Computed values

Q: What does HSE06 give for L12 PtNi3 (space group Pm-3m) (-1% biaxial strain in the (110) plane) (remark: doubtful: the cell isn't fully relaxed)?
A: The electronic DOS in a window of about ±0.2 eV centered on the Fermi energy is 0.328 states/eV per atom, the degree of spin polarisation around EF is -60.04 %, the largest single-site spin moment (m_max) is 1.182 μB, the strain energy Es is -62.91 meV/atom and the ⟨σ∥⟩ (tension positive) is -0.667 GPa.

Task: estimate the HSE06 result for orthorhombic CrIn2SbO8 (space group Cmmm, no. 65) (fixed MoIn2SbO8 cell).
Answer: total magnetic moment per atom 0.1 μB per atom

Task: estimate the PBEsol result for orthorhombic LaGaOS2 (space group Pbcm, no. 57).
Answer: ε∞ (isotropic average) 7.199 and long-wavelength index of refraction (isotropic average) 2.683

Q: What does r2SCAN give for RbYIn2F6 (space group R3) (at 1.5 GPa) (remark: without LO-TO splitting)?
A: The highest Γ-point phonon frequency is 454 1/cm.

Q: What does mBEEF give for orthorhombic Lu2InGe (space group Amm2, no. 38) (remark: doubtful: it includes the strain energy of another functional's geometry)?
A: The E_f is -0.6 eV atom⁻¹.

Q: What does PBEsol give for monoclinic BaAs2Sb (space group C2/m, no. 12) (remark: without LO-TO splitting)?
A: The highest Γ-point phonon frequency is 228 1/cm.

Task: estimate the vdW-DF-cx result for cubic LiZrIrSn (space group F-43m, no. 216).
Answer: cell volume per atom 17 Å³ per atom

Task: estimate the r2SCAN result for monoclinic CaPb3Te2Br4 (space group Pm, no. 6).
Answer: hole conductivity effective mass (directional harmonic mean) 2.141 mₑ

Task: estimate the PBEsol result for rhombohedral In3Ga5P2As6 (space group R3m, no. 160) (under biaxial strain of +0.8% in the (0001) plane).
Answer: wavenumber of the lowest-lying optical phonon at the Brillouin zone centre (negative if imaginary) 26.12 1/cm

Q: What does r2SCAN+SOC give for Ta3Pb (space group P4/mmm)?
A: The electronic DOS in a window of about ±0.2 eV centered on the Fermi energy is 0.558 states/eV per atom and the mean Fermi speed is 3.798 10⁵ m/s.

Task: estimate the PBEsol result for tetragonal V4CoZn (space group P4/mmm, no. 123) (remark: without LO-TO splitting).
Answer: highest Γ-point phonon frequency 300 1/cm

Q: What does LMBJ give for tetragonal LiInSe2 (space group P-4m2, no. 115)?
A: The hole conductivity effective mass (directional harmonic mean) is 0.661 mₑ.

Task: estimate the rigid-ion Morse (force field) result for orthorhombic Ba3Sn2O7 (space group Cmmm, no. 65) (under biaxial strain of +2% in the (001) plane).
Answer: cell volume per atom 16 Å³ per atom

Q: What does MACE-MPA-0 (machine-learned potential) give for tetragonal CdNiSnSe4 (space group I-4, no. 82) (remark: not the ground state)?
A: The cell volume per atom is 27 Å³ per atom.

Q: What does LDA give for rhombohedral HfS2 (space group R-3m, no. 166) (external pressure of 1.5 GPa)?
A: The cell volume per atom is 21 Å³ per atom.

Q: What does r2SCAN give for monoclinic Ca5B3O9F (space group Cm, no. 8) (uniaxial strain ∥ [010]: +1.5%, transverse dimensions constant)?
A: The mean nearest-neighbour (NN) spacing is 1.691 angstrom, the shortest center-to-vertex distance in the F coordination polyhedron is 2.362 angstrom and the distance from fluorine to the furthest atom in its first coordination sphere is 2.473 angstrom.